DFT results

PBEsol run on InGaAlP₃ [Imm2] finished: atomic volume = 21.9 Å3/atom
PBE run on Au3Ag4In5 [Cm] finished: electronic DOS in a window of about ±0.4 eV centered on the Fermi energy = 0.292 states/eV per atom
PBEsol run on GaAl₃N₄ [P3m1] finished: atomic volume = 10.7 Å3/atom
revPBE run on BeCd2ZnSe4 [Pm], +1.5% biaxial strain in the (100) plane finished: atomic volume = 26.3 Å3/atom